{"formula": "amorphous SiO2 with 4.1 OH/nm²", "case": "reaction [C4H9O3P]H* + Mo(NtBu)2(NMe2)2 → [C4H9O3P]Mo(NtBu)2(NMe2)* + HNMe2 (Mo(NtBu)2(NMe2)2 = bis(tert-butylimido)bis(dimethylamido)molybdenum) at a full inhibitor layer of butylphosphonic acid (bound by BuPO3H2 + OH* → PC4H10O3* + H2O; 3.4 per nm²), 1.45 nm² cell, gas at 10 Pa", "xc": "transition-state theory on ωB97M-V//r2SCAN+rVV10", "remark": "not checked against measurements; from a constrained structure, not a true saddle; one patch of a glass that a learned potential made; the slab has a lower form; with estimated vibrations", "log10 of the net rate per site in s⁻¹ at 150 °C, for this reaction in the absence of competing ones": 3.8, "log10 of the net rate per site in s⁻¹ at 250 °C, for this reaction in the absence of competing ones": 1.7, "log10 of the net rate per site in s⁻¹ at 350 °C, for this reaction in the absence of competing ones": 0.2}
{"formula": "amorphous TiO2 with 4.1 OH per nm²", "case": "reaction Ru(tmm)(CO)3 → Ru(tmm)(CO)2* + CO (Ru(tmm)(CO)3 = tricarbonyl(trimethylenemethane)ruthenium) at a full inhibitor layer of trimethoxy(propyl)silane (bound by Si(nPr)(OMe)3 + H* → SiC5H13O2* + CH4O; 2.0 per nm²), 1.46 nm² cell, gas at 10 Pa", "xc": "transition-state theory on optB88-vdW//r2SCAN+rVV10", "remark": "not checked against measurements; one patch of a glass that a learned potential made; with estimated vibrations", "log10 of the net rate per site in s⁻¹ at 150 °C, for this reaction in the absence of competing ones": -12.5, "log10 of the net rate per site in s⁻¹ at 250 °C, for this reaction in the absence of competing ones": -10.3, "log10 of the net rate per site in s⁻¹ at 350 °C, for this reaction in the absence of competing ones": -8.8}